Simulation summary

According to binary-encounter-Bethe (BEB) theory on Hartree-Fock orbitals with an ωB97M-V threshold, gaseous MoO2Cl(OMe) (name: chloro(methoxo)dioxomolybdenum) (remark: not checked against measurements) has a Maxwellian electron-impact ionization rate coefficient at Te = 2 eV of 9.7e-17 m³/s, a Maxwellian electron-impact ionization rate coefficient at Te = 3 eV of 1.2e-15 m³/s and a Maxwellian electron-impact ionization rate coefficient at Te = 5 eV of 1e-14 m³/s. At the binary-encounter-Bethe (BEB) theory on G0W0 levels//ωB97X-D3(BJ) level, gaseous MoF3Cl2 (name: dichlorotrifluoromolybdenum) (remark: not checked against measurements) shows a Maxwellian electron-impact ionization rate coefficient at Te = 2 eV of 1.5e-16 m³/s, a Maxwellian electron-impact ionization rate coefficient at Te = 3 eV of 1.6e-15 m³/s, a Maxwellian electron-impact ionization rate coefficient at Te = 5 eV of 1.3e-14 m³/s and a Maxwellian electron-impact ionization rate coefficient at Te = 10 eV of 8e-14 m³/s. At the binary-encounter-Bethe (BEB) theory on G0W0 levels//ωB97X-D3(BJ) level, gaseous SiH(OH)2 (name: hydridodihydroxosilicon) (remark: not checked against measurements) shows a Maxwellian electron-impact ionization rate coefficient at Te = 2 eV of 2.4e-16 m³/s, a Maxwellian electron-impact ionization rate coefficient at Te = 3 eV of 1.6e-15 m³/s, a Maxwellian electron-impact ionization rate coefficient at Te = 5 eV of 9.7e-15 m³/s and a Maxwellian electron-impact ionization rate coefficient at Te = 10 eV of 5e-14 m³/s. According to binary-encounter-Bethe (BEB) theory on G0W0 levels//ωB97X-D3(BJ), gaseous MoEtCl (name: chloro(ethyl)molybdenum) (remark: not checked against measurements) has a Maxwellian electron-impact ionization rate coefficient at Te = 2 eV of 9e-16 m³/s, a Maxwellian electron-impact ionization rate coefficient at Te = 3 eV of 5.7e-15 m³/s, a Maxwellian electron-impact ionization rate coefficient at Te = 5 eV of 3e-14 m³/s and a Maxwellian electron-impact ionization rate coefficient at Te = 10 eV of 1.3e-13 m³/s.